Simulation summary

Formula & Symmetry & Case & Theory & Remark & Result \\
\hline
reaction Rh(EtCp)(CO)* → Rh(CO)* + (EtCp)* on Rh(111) & - & - & rev-vdW-DF2 & DFT didn't follow the whole path & Rh-C distance in the transition state (breaking bond) 2.14 Å; magnitude of the transition state's imaginary frequency (rigid slab) 70 cm-1; net Bader charge on the adsorbate in the transition state -0.06 e; zero-point correction to the forward barrier -0.08 eV \\
bare Cu(111) & - & ordered monolayer of the phosphonic acid C12H27O3P (R-PO(OH)2 → RPO3H* + ½ H2, R = dodecyl), 4.55 molecules per nm², 1 per cell & rev-vdW-DF2 & this kind of calculation missed its lab check; such tilts were far too large & tilt of the tails from the surface normal 40 degrees \\
Cu at the Σ7 (21-30)[0001] symmetric tilt grain boundary in hcp Ru & - & 1.64 solute atoms per nm² & DFT-r2SCAN & this method missed its lab check & segregation energy from its most stable site in bulk Ru (negative if bound) (most stable site) -0.68 eV \\
anatase TiO$_2$ & I4$_1$/amd & N interstitial defect, in the lowest form on its migration path & DFT-r2SCAN & not checked against measurements & relaxation volume (charge +3, Fermi level at the valence band top) 13.9 Å³; relaxation volume (charge +3, Fermi level at the conduction band bottom) 12.3 Å³ \\
w-Al$_{0.67}$Sc$_{0.33}$N:(Be,O) with Be substituting 2.08% of cations and O substituting 2.08% of anions & - & stress-free, one quasi-random Al31Sc16BeN47O cell & r²SCAN+rVV10 & - & mean Born effective charge of N (perpendicular to c) -2.75 e; mean Born effective charge of N (along c) -2.92 e; mean Born effective charge of O (perpendicular to c) -2.26 e; mean Born effective charge of O (along c) -2.69 e \\
dissociation of gaseous HfCl$_3$(NSi$_2$H$_6$) into HfCl$_3$ and NSi$_2$H$_6$ & - & - & ωB97M-V//ωB97X-D3(BJ) & not checked against measurements & bond dissociation energy at 0 K 5.01 eV \\
palladium–tantalum neutral-atom pair in isolation & - & lowest electronic state found, spin-unrestricted & scalar-relativistic r²SCAN & - & expectation value of S² (0.4 Å apart) 3.76; expectation value of S² (0.45 Å apart) 8.76; expectation value of S² (0.5 Å apart) 8.75; expectation value of S² (0.6 Å apart) 8.75; expectation value of S² (0.7 Å apart) 8.75; expectation value of S² (0.8 Å apart) 3.96 \\
a single W adatom on W(110), with half a layer of O in threefold hollows (2×1) & - & including any reaction with the surface & RPBE & the same calculation in r2SCAN+rVV10 missed its lab check; it reacts with the surface, and a lower structure may well be missing & binding energy against the free atom (positive if bound) 5.46 eV \\